First-principles data

amorphous ternary oxide containing gallium and zinc in a mole ratio of 1 to 1, Zn atom (bonded to 4 O; 2.46 Å from the defect) at interstitial H (charge -1; as a hydroxyl; nearest metals Zn at 2.5 Å, Ga at 2.5 Å, Zn at 2.5 Å, Ga at 2.6 Å and Ga at 3.0 Å) by DFT (r2SCAN) (remark: such values missed their lab check; a learned potential made the glass; metals trap two of the electrons; includes a lasting rearrangement of the glass; the sign means little, as η is near 1) -> ⁶⁷Zn quadrupolar coupling constant C_Q 22.4 MHz, electric field gradient asymmetry parameter 0.94
gas-phase ion-pair formation e⁻ + AlCl3(NMe3) → AlCl3⁻ + NMe3⁺ + e⁻ by CCSD(T)//ωB97X-D3(BJ) (remark: not checked against measurements) -> 0 K thermochemical threshold energy 8.41 eV
amorphous ternary oxide containing indium and gallium in a mole ratio of 1 to 1, Ga atom (bonded to 5 O; to 4 O without the defect; 3.74 Å from the defect) at interstitial H (charge -1; as a hydroxyl; nearest metals In at 2.5 Å, In at 2.5 Å, In at 2.6 Å, In at 2.8 Å and Ga at 3.0 Å) by LAK on r2SCAN geometries (remark: such values missed their lab check; a learned potential made the glass; metals trap two of the electrons, and in HSE06 such forms are almost never as stable as charge +1; includes a lasting rearrangement of the glass) -> ⁷¹Ga quadrupole coupling constant (C_Q) 16.3 MHz
AlN(10-10), with one NH2 on each top Al and one H on each top N, Cl atom (bonded to Si; accepting 2 H bonds from N; one of 2 alike) of intact adsorbed SiCl4, coverage 1.08 per nm² by PBEsol ΔSCF on r2SCAN+rVV10 geometries (remark: not checked against measurements) -> chemical shift ΔEb of the chlorine 2p3/2 binding energy relative to chlorine bonded to silicon in SiCl4 vapour -4.22 eV
vacancy on the Ge site near the interface of SiO2 and relaxed Si0.25Ge0.75 (001), 4.7 Å into the Si0.25Ge0.75 from interface 2, at a site bonded to 3 Ge + 1 Si by HISS (remark: one site in one model; one charge is only metastable; includes a wider rearrangement of the stack; not converged with the cell's size; a broken-symmetry spin state; the same calculation in HSE06 missed its lab check) -> Fermi level position above the Si0.25Ge0.75 VBM where the stable charge state changes between -2 and -3 1.19 eV
SiHCl* → SiH* + Cl* on Co/Si-terminated CoSi2(110) by rev-vdW-DF2 (remark: this method missed its lab check) -> energy barrier for the surface reaction from the adsorbed initial state 0.28 eV
alpha-alumina, Ca_Al–C_Al pair, charge -1, spin 1/2, about C1 symmetry, nucleus: Al with 6 O at 1.80 to 2.10 Å, 3.16 Å from the atom with the most spin by hybrid DFT (HSE06) -> ²⁷Al CQ 5.52 MHz, asymmetry parameter η 0.23, Voronoi spin population of the atom 0.007 electrons, site-projected net spin of s character (PAW sphere) 0.002 electrons, net p-electron spin within the atom's projector augmented-wave sphere 0.003 electrons, d-projected spin magnetization within the atom's PAW sphere 0.001 electrons
wurtzite Al0.75Sc0.25N with O on 6.25% of the anion sites and compensating vacancies on 2.08% of the cation sites, (0001) film at +2% biaxial strain, one quasi-random Al35Sc12N45O3 cell, lowest unconstrained path found for polarization reversal in 48 formula units by r2SCAN+rVV10 -> volume per cation at the transition state 22.81 Å³, c/a ratio at the saddle point 1.485, calculated band-gap energy (at the transition state) 3.30 eV
HfO2 on In3GaZn2O8 (both amorphous), added O atom (bonded to 1 Zn at 1.96 Å, 1 Hf at 2.08 Å and 1 In at 2.12 Å; 0.7 Å into the amorphous HfO2 from the interface) at interstitial O (charge -2; 0.7 Å into the amorphous HfO2 from the interface) in a stack by hybrid DFT (HSE06) (remark: one small model of the interface; includes a wider rearrangement of the stack) -> IAO atomic charge of oxygen in the electronic ground state -0.98 e
N2H4* decomposition to 2 NH2* on the (10-15) surface of ruthenium already carrying 1.8 cyclopentadienyl (Cp) groups per square nanometer, 1.69 nm² cell by harmonic transition-state theory on optB88-vdW//rev-vdW-DF2 (remark: the same calculation in rev-vdW-DF2 missed its lab check on clean surfaces' barriers; any barrier to entering the layer is left out) -> log10 of the probability of reaction per impinging gas molecule at 300 °C, provided the layer does not block it 0.0
protonolysis reaction NbCl2F3(g) + HCl(g) → NbCl3F2(g) + HF(g) by PW6B95-D3(BJ)//ωB97X-D3(BJ) (remark: the same calculation in ωB97M-V missed its lab check on transition metals' reaction enthalpies) -> reaction enthalpy ΔHr (298 K) 21.8 kJ mol⁻¹
clean W(110), F atom (in F4W; bonded to W, and to W of the surface; F-W 1.98 Å, F-surface W 2.27 Å; one of 2 alike) of the adsorbed product of the step WF5* → WF4* + F* (earlier: WF6 dissociates at its bond to F), coverage 0.88 per nm² by r2SCAN on r2SCAN+rVV10 geometries (remark: the product may have lower forms) -> ground-state Bader charge of F -0.70 e, Bader charge of F with the core hole (hole charge included) -0.04 e, increase in the adsorbate's Bader electron population with the core hole (an overestimate of the charge transfer) 0.69